Simulation summary

r2SCAN+rVV10 predicts that In$_4$SiTe$_4$ (space group Pa$\bar{3}$, No. 205) has a net magnetic moment μ of 0.00 μB per atom.

DFT-r2SCAN predicts that Th6Pt4Sn3 (space group I4/mcm) has a net magnetic moment μ of 0.00 μB per atom.

DFT-r2SCAN gives TiV$_2$O$_7$ (space group C2, No. 5) a net magnetic moment μ of 0.00 μB per atom.

DFT-r2SCAN gives NbIr$_3$Au$_2$ (space group P$\bar{3}$m1, No. 164) a net magnetic moment μ of 0.00 μB per atom.

DFT-PBEsol gives Ba$_2$ZnHfGeO$_3$ (space group P4/nmm, No. 129) a net magnetic moment μ of 0.00 μB per atom.

DFT-PBEsol predicts that Ta$_{15}$C$_{13}$ (space group Immm, No. 71) has a net magnetic moment μ of 0.00 μB per atom.

r2SCANh predicts that Al$_4$Si$_3$O$_{12}$ (space group I222, No. 23) has a net magnetic moment μ of 0.00 μB per atom.

DFT-r2SCAN predicts that LiSiSe$_2$ (space group P2/m, No. 10) has a net magnetic moment μ of 0.00 μB per atom.

r2SCAN+rVV10 gives GeTa$_2$O$_6$ (space group C2/c, No. 15) a net magnetic moment μ of 0.00 μB per atom.

DFT-r2SCAN gives BaMg2O3 (space group Immm) a net magnetic moment μ of 0.00 μB per atom.

DFT-r2SCAN predicts that Ba$_2$Ac$_3$AsS$_4$ (space group I4/mmm, No. 139) has a net magnetic moment μ of 0.00 μB per atom.

DFT-r2SCAN predicts that Ti$_{11}$VSi$_6$ (space group P$\bar{3}$1m, No. 162) (remark: the magnetic order is undecided) has a net magnetic moment μ of 0.03 μB per atom.

DFT-r2SCAN gives CsMg$_3$PTe$_2$ (space group P4$_2$/mmc, No. 131) a net magnetic moment μ of 0.00 μB per atom.

DFT-r2SCAN gives La$_3$SnO$_6$ (space group R$\bar{3}$, No. 148) a net magnetic moment μ of 0.00 μB per atom.

DFT-r2SCAN predicts that CaAgTlIn (space group Pnma, No. 62) has a net magnetic moment μ of 0.00 μB per atom.

DFT-r2SCAN predicts that InGaN2 (space group P-4m2) has a net magnetic moment μ of 0.00 μB per atom.